LAK on r2SCAN geometries predicts that an O atom (bonded to 1 In, 1 Ga and 1 Zn; 3.28 Å from the defect) at an O vacancy holding one H (charge +1; as H on metal; the missing O was bonded to 3 In and 1 Ga; nearest metals Ga at 1.9 Å, In at 2.3 Å, In at 2.4 Å, In at 2.5 Å and In at 3.0 Å) in amorphous InGaZnO4 of low density (5.53 g/cm³) (remark: such values missed their lab check; a learned potential made the glass) has a NQCC C_Q for ¹⁷O of 3.79 MHz. r2SCAN gives an O atom (bonded to 2 In and 1 Ga; 3.40 Å from the defect) at an O vacancy (charge +2; the missing O was bonded to 2 In and 1 Zn; nearest metals In at 2.5 Å, In at 2.5 Å, Zn at 2.6 Å, Ga at 2.7 Å and Ga at 3.4 Å) in amorphous mixed oxide of indium, gallium and zinc in the atomic proportions 2:1:1 (remark: such values missed their lab check; a learned potential made the glass) a NQCC C_Q for ¹⁷O of 5.45 MHz and an asymmetry parameter η of the electric field gradient tensor of 0.34. r2SCAN-D4//ωB97X-D3(BJ) predicts that the gas-phase dissociative ionization e⁻ + Mo(EtCp)(CO)(NO) → Mo(EtCp)(NO)⁺ + CO + 2 e⁻ (remark: not checked against measurements; the double hybrid and the other functionals disagree) has a thermodynamic threshold (T = 0 K) of 8.50 eV. r2SCAN predicts that an In atom (bonded to 5 O; 3.24 Å from the defect) at interstitial H (charge -1; as H on metal; nearest metals In at 1.8 Å, Zn at 2.3 Å, Zn at 2.6 Å, Zn at 2.7 Å and In at 3.2 Å) in non-crystalline In-Zn oxide of metal composition In:Zn = 1:1 (remark: such values missed their lab check, which had only other elements; a learned potential made the glass; usually not the lowest form at this charge) has a QCC C_Q for In-115 of -166 MHz and an asymmetry parameter η of the electric field gradient tensor of 0.72. LAK on r2SCAN geometries gives an O atom (bonded to 4 In at 2.10 to 2.25 Å) in amorphous In-Ga-Zn oxide (In:Ga:Zn = 10:1:1) (defect-free, quenched sample 2) (remark: such values missed their lab check; a learned potential made the glass) a NQCC C_Q for ¹⁷O of 1.85 MHz. r2SCAN gives the complex formed by oxygen in an interstitial position and a native carbon interstitial in 4H-SiC (P6_3mc, #186) (polytype 4H, defect charge 0, C position with 4-fold Si coordination at 1.88-1.90 Å) a net atomic charge from Bader analysis for one Si atom 2.6 Å from the center of the defect of 2.75 e, a net atomic charge from Bader analysis for one C atom 2.7 Å from the center of the defect of -2.75 e, a net atomic charge from Bader analysis for one Si atom 2.8 Å from the center of the defect of 2.84 e, a Bader charge of one Si atom 3.0 Å from the defect center (lower value of the 2 types at that distance) of 2.72 e, a q_Bader(Si) for one atom 3.0 Å from the defect center (higher of 2 distinct values at this distance) of 2.78 e and a net atomic charge from Bader analysis for one C atom 3.2 Å from the center of the defect of -2.75 e. RPBE//rev-vdW-DF2 gives Al(N(CH3)2)2Cp adsorbed on Al-terminated Al3Ta(110) (remark: the same calculation in rev-vdW-DF2 missed its lab check on binding energies) an adsorption free energy in the harmonic approximation at 200 °C and 10 Pa of 0.69 eV, an adsorption free energy in the harmonic approximation at 300 °C and 10 Pa of 1.03 eV and an adsorption free energy in the harmonic approximation at 400 °C and 10 Pa of 1.37 eV. r2SCAN gives the complex formed by a missing gallium atom and titanium on the gallium site in zincblende GaP (F-43m, #216) (in the lowest-lying minimum on its diffusion path) (remark: not checked against measurements) a relaxation volume (charge state -2, electron reservoir at the VBM) of -6.7 Å^3 and a V_rel (q = -2, EF = CBM) of -0.6 Å^3. RPBE ΔSCF on r2SCAN+rVV10 geometries gives a C atom (in C5MoO5; bonded to O and Mo; one of 2 alike) of the adsorbed product of the step Mo(CO)6 → Mo(CO)5* + CO* on adsorbate-free Mo(110) (coverage 0.89 × 10¹⁴ cm⁻²) (remark: not checked against measurements; the product may have lower forms) a C 1s core-level shift (work function of the adsorbate-free surface added) with respect to C bound to O and Mo in gaseous molybdenum hexacarbonyl of -3.01 eV. r2SCAN+rVV10 on r2SCAN geometries predicts that an extra Ba atom in amorphous InGaZnO4 (charge +2, Fermi level at mid-gap, mean over cells' lowest sites) (remark: not checked against measurements; a learned potential made the glass) has a heat of solution relative to bulk Ba of -6.04 eV and a solution energy with a gas-phase Ba atom as reference of -8.24 eV. PBEsol gives antipolar o-HfO2 (Pbca) with 9.38% anion-site N doping compensated by V_O on 4.69% of O sites (Hf32O55N6 supercell, zero stress) (remark: not checked against measurements) a calculated band gap (counting any defect levels) of 3.45 eV. r2SCAN+rVV10 predicts that the reaction HfCl4 → HfCl4* (between the inhibitors) at a full inhibitor layer of butanal (bound by butanal → C4H7O* + ½ H2; 5.6 per nm²), less one molecule per cell, on clean TiN(100) (1.78 nm² of surface per supercell) (remark: not checked against measurements) has a reaction energy with the products still adsorbed, referenced to the separated reactants of -1.92 eV. harmonic transition-state theory on optB88-vdW//rev-vdW-DF2 gives the elementary step Al(Me-AMD)I* → Al(Me-AMD)* + I* over the Al–Ni-terminated (110) surface of NiAl (Me-amd: N,N'-dimethylacetamidinate) (remark: the same calculation in rev-vdW-DF2 missed its lab check on barriers; the saddle has no imaginary mode on a rigid slab) a log10(k1/s⁻¹), forward step, T = 200 °C of 11.1, a log10(k1/s⁻¹), forward step, T = 300 °C of 11.5, a log10(k1/s⁻¹), forward step, T = 400 °C of 11.9 and a log10(k_rev/s⁻¹) at 300 °C, per site at unit coverages of 11.4. transition-state theory on HSE06-D3(BJ)//r2SCAN+rVV10 gives the reaction N-H* + SiCl4 → N-SiCl3* + HCl (first ligand exchange) on low-cristobalite SiO2(101) carrying 4.9 NH2 per 100 Å² (simulation box cross-sectional area: 1.63 nm2) (remark: r2SCAN+rVV10 missed its lab check on barriers; the surface is metastable, as it has a lower form) a log10 of the reaction rate per free site (s⁻¹) from the gas phase at 1 Torr and 100 °C of 3.2, a log10 of the reaction rate per free site (s⁻¹) from the gas phase at 1 Torr and 200 °C of 2.7, a log10 of the reaction rate per free site (s⁻¹) from the gas phase at 1 Torr and 300 °C of 2.3, a log10 of the reaction rate per free site (s⁻¹) from the gas phase at 1 Torr and 400 °C of 2.1, a common logarithm of the rate coefficient in s⁻¹ for reaction from the adsorbed state at T = 100 °C of 9.4 and a common logarithm of the rate coefficient in s⁻¹ for reaction from the adsorbed state at T = 200 °C of 10.2. HSE06 on r2SCAN geometries predicts that an O atom (bonded to 1 In, 1 Ga and 1 Zn at 1.84 to 2.17 Å) in amorphous mixed oxide of indium, gallium and zinc in the atomic proportions 2:1:2 (undefected host, quenched structure no. 1) (remark: such values missed their lab check; a learned potential made the glass) has a NQCC C_Q for ¹⁷O of 3.66 MHz. LAK on r2SCAN geometries gives an O atom (bonded to 1 In, 1 Ga and 1 Zn; 2.91 Å from the defect) at an O vacancy holding one H (charge +1; as H on metal; the missing O was bonded to 3 In and 1 Zn; nearest metals Zn at 2.0 Å, In at 2.2 Å, In at 2.5 Å, In at 2.5 Å and In at 3.6 Å) in amorphous mixed oxide of indium, gallium and zinc in the atomic proportions 3:1:2 (remark: such values missed their lab check; a learned potential made the glass) a NQCC C_Q for ¹⁷O of -3.14 MHz. transition-state theory on rev-vdW-DF2//r2SCAN+rVV10 gives the etch step (*Si)3SiH + H2(g) → (*Si)2SiH2 + *SiH (H2 breaking the Si-Si back bond) on (111) surface of silicon with one H atop every top-layer Si atom (periodic surface cell, 1.15 nm² in area) (remark: r2SCAN+rVV10 missed its lab check on barriers) a log10 of the reaction rate per free site (s⁻¹) from the gas at 1 Torr and 25 °C of -41.3, a log10 of the reaction rate per free site (s⁻¹) from the gas at 1 Torr and 250 °C of -21.7 and a log10 of the reaction rate per free site (s⁻¹) from the gas at 1 Torr and 600 °C of -11.3. a collision-limit estimate on ωB97M-V//PBE0-D3(BJ) gives the gas-phase reaction AlMe(NH2)2 → Al(NH2)2 + Me (remark: not checked against measurements) a common logarithm of an upper bound on the high-pressure-limit rate constant in s⁻¹ at 200 °C of -22.6, a common logarithm of an upper bound on the high-pressure-limit rate constant in s⁻¹ at 300 °C of -15.5 and a common logarithm of an upper bound on the high-pressure-limit rate constant in s⁻¹ at 400 °C of -10.5. r2SCAN ΔSCF on r2SCAN+rVV10 geometries gives a surface Ir atom (bonded to 9 Ir, and to Cl of the adsorbate; 1.2 Å below the adsorbate-free surface's top heavy atom; one of 2 alike) beside intact adsorbed BCl3 on (2×2) phase of fcc-site O on Ir(111) at 1/4 ML coverage (coverage 0.98 × 10¹⁴ cm⁻²) (remark: its lab check passed, but had no case like this; partly dissociated, with a bond stretched by over 18%; a bond of the surface opens) an EB(Ir 4f7/2) (EF = 0, calibrated to one experimental line) of 60.50 eV, an Ir 4f7/2 binding energy shift relative to the substrate peak of -0.31 eV, an Ir 4f7/2 XPS shift due to initial-state effects, measured from the substrate's own peak of -0.36 eV and a final-state component of the Ir 4f7/2 CLS (referenced to the substrate line) of 0.05 eV. rev-vdW-DF2 gives incoming C atom adsorbed on Ru(0001) with 5.9 CO per nm² already on the surface (slab area 1.02 × 10⁻¹⁴ cm² per cell) a shortest adsorbate-to-substrate C–Ru bond distance of 1.90 Å. r2SCAN predicts that Ti on the Al site at the Σ5 (310)[001] symmetric tilt grain boundary of L1_2 Al3Sc (number of solute atoms per unit GB area = 1.89 nm⁻²) (remark: the functionals differ on the solute's moment) has a Ti solute magnetic moment of 0.55 Bohr magnetons. PBE0-D3(BJ)/SMD//B3LYP-D4 with no outer waters predicts that the aqueous conversion of [Sb(C6H4O2)(OH)(H2O)] (seesaw, singlet, ligand bound by 2 phenolic O) to [Sb(C6H4O2)(OH)] (trigonal pyramidal, singlet, ligand bound by 2 phenolic O) (balanced by liquid water; ligand, in any protonation state: catecholate) (remark: not checked against measurements) has a standard ΔG at 25 °C of -4.2 kJ mol⁻¹. r2SCAN predicts that the 180-degree domain wall lying in (010) in ferroelectric Pca21 ZrO2 (with the tetragonal pattern reversed and the polar layers in register, which is locally Pbca, strained across the polar axis by -3% along a and 0% along b) (remark: not checked against measurements) has a domain wall formation energy (DWE) of -34.4 mJ/m², a domain-wall migration barrier for a one-step shift of the whole wall, with O staying in its cation tetrahedron of 317.6 mJ/m² and a polarisation change across the wall, with oxygen remaining in its cation tetrahedron of 112.8 μC/cm². PBEsol (partly with r2SCAN force constants) + T-matrix and Boltzmann transport predicts that manganese on the silicon site in beta-Si3N4 (isotropic average, defect density 1e20 cm-3, -2 charge state, 5 unpaired spins, electron-phonon scattering not included) (remark: the same calculation in r2SCAN missed its lab check on dopants that give free carriers; the defect's scattering is probably a little low; leaves out scattering by the defect's spin or reorientation; may not be converged in the phonon mesh; this method makes the pure crystal's conductivity far too high) has an extra thermal resistivity at T = 300 K of 10 m K/kW. DD-PBE0 gives one added water molecule (whole or as two hydroxyls) in amorphous In-Zn oxide (In:Zn = 5:1) (at a site beside a void where it rests at charge 0 as two hydroxyls, with O bonded to Zn at 2.00 Å, In at 2.27 Å, In at 2.28 Å, and O bonded to Zn at 2.10 Å, In at 2.20 Å, In at 2.22 Å, Fermi level at the conduction band minimum, against water vapour) (remark: a learned potential made the glass; not checked against measurements, and a related check on crystals missed; without dispersion; one site in one model) a defect formation energy, q = 0 of -1.37 eV. LDA gives orthorhombic Pca2₁ Hf0.5Zr0.5O2 (Hf16Zr16O64 SQS (one configuration), (001) film strained biaxially by +1%, collective polarization reversal, anions crossing the cation planes, Pbcm-mediated) (remark: not checked against measurements) an energy barrier for polarization reversal of 146.4 meV per formula unit and a switched charge density along c divided by two (Ps) of 67.3 μC/cm². HSE06 gives zinc on the aluminum site in α-Al2O3 (R-3c, #167) (in the q = -1 charge state) a nearest-neighbor Zn–O distance (3 O atoms) of 1.94 Å, a stretching force constant between zinc and each of its 3 nearest oxygen atoms of 8.1 eV/Å², a 4th to 6th shortest Zn–O interatomic distance of 2.18 Å and a k_stretch(Zn–O) for the 4th–6th nearest O of 1.1 eV/Å². ωB97M-V//ωB97X-D3(BJ) gives the gas-phase ion-pair formation e⁻ + ZnEt(OMe) → Zn(OMe)⁻ + C2H5⁺ + e⁻ (remark: not checked against measurements) a thermodynamic threshold (T = 0 K) of 9.26 eV. HSE06+rVV10 on r2SCAN+rVV10 geometries predicts that Sn/1H-WS2 free-standing monolayer with one S2 double vacancy, both S atoms of a column removed (one Sn atom) (adatom at its adsorption site, supercell with 79 sheet atoms) has an E_HOMO vs. vacuum level on the side with the atom of -5.48 eV and an energy of the lowest unoccupied state referenced to the atom-side vacuum level of -4.53 eV. HSE06 on r2SCAN geometries gives an In atom (bonded to 6 O and 1 H; to 6 O without the defect; 2.09 Å from the defect) at an O vacancy holding one H (charge -1; as H on metal; the missing O was bonded to 1 In and 3 Zn; nearest metals In at 1.4 Å, Zn at 1.8 Å, Zn at 2.1 Å, Zn at 2.7 Å and Zn at 3.3 Å) in amorphous In-Zn oxide (In:Zn = 1:3) (remark: such values missed their lab check, which had only other elements; a learned potential made the glass; it may ionize in a larger cell; metals trap two of the electrons, and in HSE06 such forms are almost never as stable as charge +1) a QCC C_Q for In-115 of 117 MHz. r2SCAN+rVV10 gives one HF molecule in porous low-k organosilicate glass (SiCOH) with two methyl groups per three Si atoms (simulated as Si27C18O45H54) (solute at rest in its lowest-energy site in one amorphous cell, centred 2.54 Å from the nearest atom of the solute-free host, minimum solute–host separation r(H–O) = 1.69 Å) (remark: the glass is a bond-switching model) a total Bader charge of the molecule of -0.04 e, a molecular bond length of 0.952 Å, a largest atomic displacement u_max (glass atoms only) of 1.83 Å and a distortion energy of the glass matrix of 0.06 eV. PBE0-D3(BJ)//ωB97X-D3(BJ) gives the gas-phase dissociative electron attachment e⁻ + VI3 → VI2⁻ + I (remark: not checked against measurements) a thermodynamic threshold (T = 0 K) of 0.01 eV.